Simulation summary

[r²SCAN] Cu (space group Fm3̄m), brittle cleavage along a (111) sheet of Mn solutes occupying Cu lattice sites, 18.09 Mn per nm² or 1 per primitive cell of the plane, neutral cell, cut between atomic planes 2.06 Å apart, with Mn on the relaxed surface after cleaving: net Bader charge of manganese = 0.12 e, minimum Mn-Mn distance = 2.527 Å, signed perpendicular distance Δz of Mn above the outermost atom of the host = 2.17 Å, Mn magnetic moment = 3.55 Bohr magnetons
[r²SCAN] NbN (space group P6̄m2), interstitial Mn (Mnᵢ) diffusion: Bader atomic charge of manganese in the transition-state configuration = 0.30 e, transition-state manganese magnetic moment = 0.9 Bohr magnetons, saddle-point relaxation volume = 18.9 Å3, closest Mn-N contact in the saddle-point configuration = 1.77 Å, closest Mn-Nb contact in the saddle-point configuration = 1.91 Å